At the HSE06 ΔSCF on r²SCAN geometries level, the $\mathrm{Sb_{Si}}$ defect in low quartz (SiO$_2$) (charge +1, atom: O with 1 Si at 1.67 Å and 1 Sb at 1.85 Å, 1.9 Å from the defect) (remark: such values missed their lab check) shows a core-level O 1s binding-energy shift (relative to the perfect crystal) of 1.55 eV.
At the HSE06 on r²SCAN geometries level, a Ga atom (bonded to 5 O; to 4 O without the defect; 2.96 Å from the defect) at interstitial H (charge -1; as a hydroxyl; nearest metals Zn at 2.7 Å, In at 2.7 Å, Ga at 3.0 Å, Ga at 3.1 Å and In at 3.2 Å) in amorphous InGaZnO4 of low density (5.24 g/cm³) (remark: such values missed their lab check; a learned potential made the glass; metals trap two of the electrons, and in HSE06 such forms are almost never as stable as charge +1; includes a lasting rearrangement of the glass; the sign means little, as η is near 1) shows a quadrupole coupling C_Q of ⁷¹Ga of 16.4 MHz.
At the r²SCAN+rVV10 level, the reaction Si-H* + AlMe2(OiPr) → Si-AlMe(OiPr)* + CH4 (ligand exchange on a hydrogen-ended surface) on hydrogen-terminated Si(111) surface with one H atom bonded to each topmost Si (1.15 nm² supercell) shows a change in the cell's outward dipole (at the transition state, from the surface before the step) of 0.22 e Å, a Hirshfeld charge of the reacting Si atom (at the transition state) of 0.00 e, a Hirshfeld charge of the reacting H atom (at the transition state) of 0.00 e, a Hirshfeld charge of the reacting Al atom (at the transition state) of 0.45 e, a Hirshfeld charge of the reacting C atom (at the transition state) of -0.19 e and a change in the cell's outward dipole (after the step, with any gaseous product gone, from the surface before the step) of 0.31 e Å.
At the a mean-field microkinetic model on RPBE//rev-vdW-DF2 (worse than guessing on published processes) level, thermal ALD of Ru on Ru(0001) from Ru(cymene)(chd), then HCOOH (doses: 10 Pa for 2 s then 100 Pa for 10 s, with 5 s purges, chd: 1,3-cyclohexadiene, cymene: p-cymene) (remark: this model missed its lab check; the model has no sink for the precursor's carbon, so any that stays limits growth; no growth of Ru; that may be false, as this functional puts deposition too far uphill) shows a net Ru growth per cycle (100 °C) of 0.00 atoms/nm², a net Ru growth per cycle (200 °C) of 0.00 atoms/nm², a net Ru growth per cycle (300 °C) of 0.00 atoms/nm² and a net Ru growth per cycle (400 °C) of 0.00 atoms/nm².
According to transition-state theory on HSE06-D3(BJ)//r²SCAN+rVV10, the reaction O-[C5H13O2Si]* + Hf(OtBu)4 → O-Hf(OtBu)3* + [C5H13O2Si]OtBu* (Hf(OtBu)4 = tetrakis(tert-butoxo)hafnium) at a full inhibitor layer of trimethoxy(propyl)silane (bound by Si(nPr)(OMe)3 + H* → SiC5H13O2* + CH4O; 2.5 per nm²), less one molecule per cell, on amorphous HfO$_2$ with 6.7 OH/nm² (1.19 nm² periodic slab, gas held at 10 Pa) (remark: not checked against measurements; an unconfirmed saddle; crowded by its periodic images; one patch of a glass that a learned potential made; with estimated vibrations) has a log10 of the rate constant of the reaction from the adsorbed state in s⁻¹ (250 °C) of -10.1.